First-principles data

Compound	Symmetry	System	Theory	Remark	Result	observed
A15 Nb3Te	-	B replacing Te, 1/8 substitution	HSE	-	substitution energy 1.72 eV	-
Fr2Se3	Cmc21	-	r²SCAN	-	energy of formation -0.94 eV/atom	-
Bi3S4	R-3m	-	HSE06+D3(BJ)	-	calculated band gap 0.00 eV	-
ordered Mg0.25Cd0.25Hg0.5Se	I-42m	Zn replacing Cd, 1/4 substitution	HSE	-	substitution energy -0.13 eV	-
MgCoSn	P4/nmm	-	vdW-DF-cx+SOC	-	density of states within about 0.4 eV of the Fermi level 0.679 states/eV per atom; largest spin moment on one atom 0.112 μB; largest orbital moment on one atom, in size 0.004 μB	-
AgSbS (100) surface	Pnma	6.2 Å slab	HSE12s+SOC	-	ionization energy 5.13 eV	-
scheelite-type YVO4	I41/a	P substituting for O, 1 in 16	r2SCAN+rVV10	-	net spin moment of the cell 1 μB; largest spin moment on one atom 0.367 μB	-
NiAgF2	R-3m	-	HSE	doubtful	density of states within about 0.2 eV of the Fermi level 0.061 states/eV per atom; spin polarisation near the Fermi level -1.47 %	-
NbRh (010) surface	P21/m	9.1 Å slab	r²SCAN	-	work function 4.51 eV	-
WZnAl2 (100) surface	I-4m2	9.2 Å slab	HSEsol	-	work function 4.26 eV	-
hexagonal holmium oxide	-	-	HSE03	not the ground state	calculated band gap 5.13 eV	Ho2O3 (Ia-3): band gap = 5.42 eV
Ti4NiCu	P4/mmm	Co replacing Ni, 1/4 substitution	r2SCAN+rVV10	-	substitution energy 0.19 eV	-
CaSb2O4	C2/m	-	DSH	-	calculated band gap 3.87 eV	-
CoNiAs	P-62m	-	HSE	-	calculated band gap 0.00 eV	-
Cu2NiSnO4	P2/m	Co replacing Cu (site 2 of 2), 25% Co doping	revTPSS	-	net spin moment of the cell 6 μB; largest spin moment on one atom 1.920 μB	-
IrRhCoAl3 (110) surface	P4mm	8.3 Å slab	HSE	doubtful: it includes the strain energy of another functional's geometry	surface energy 2.18 J/m2	-
CaTl2Br4 (100) surface	C2/m	18.3 Å slab	LDA	-	ionization energy 6.49 eV	-
FeCo3Pt (010) surface	P21/m	7.2 Å slab	EV93	-	net moment 1.76 μB/atom	-
Ca2ScOsO6	P21/c	Y substituting for Sc, 1 in 4	GGA-PBEsol	not the ground state; doubtful: differences from other cells or methods may come from unequal k-meshes, smearings or other settings	largest spin moment on one atom 1.259 μB	-
Mo6PtNi	P4/mmm	-	HSE	-	density of states within about 0.4 eV of the Fermi level 0.665 states/eV per atom	-
NaLiSeO4	I-4	-	GGA-PBEsol	-	bulk modulus 33 GPa	-
LaNi2Zn5	-	film with its surfaces parallel to the (010) planes, around 7 Å in thickness, indices relative to the ordered structure's axes	GGA-PBEsol	-	work function 3.96 eV	-
Rh2Sn3 (11-20) surface	P63/mmc	4.2 Å slab	GGA-PBEsol	-	density of states within about 0.2 eV of the Fermi level 0.848 states/eV per atom	-
ordered Mg0.4Zn0.6S0.4Te0.6	Cm	neutral vacant Zn site (site 2 of 3), 30-site supercell	r²SCAN	doubtful: the moment doesn't fit the electron count, so bands are partly filled on this k-mesh	net spin moment of the cell 0.748 μB; largest spin moment on one atom 0.098 μB	-
AuIn	P63/mmc	-	r²SCAN	-	energy of formation -0.28 eV/atom	AuIn (phase not stated): formation enthalpy = -10.8 kcal/mol (298.15 K)
PdPt2Ni5	Cmmm	-	EAM (force field)	-	volume 12.1 Å³/atom	-
MoSn5 (100) surface	I4/mcm	10.7 Å slab	r²SCAN	-	work function 4.47 eV	-
HfPtNiZn (100) surface	I-4m2	5.9 Å slab	HSEsol	-	calculated band gap 0.00 eV	-
Cu6AlGe	P4/mmm	-	vdW-DF3-opt2	doubtful: it includes the strain energy of another functional's geometry	energy of mixing from Cu3Ge and Cu3Al in the Pm-3m structure 5.416 meV/atom	-
ReCr2O6	P42/mnm	(100) surface, 4.5 Å film	PBEsol+U	doubtful: it includes the strain energy of another functional's geometry	surface energy 1.70 J/m2	-
Ti2CuH2	I4/mmm	-	HSEsol	-	calculated band gap 0.00 eV	-
BaY3Ru	Pmma	-	PET-MAD-S 1.6 (machine-learned potential)	without LO-TO splitting	top optical phonon 205 cm-1	-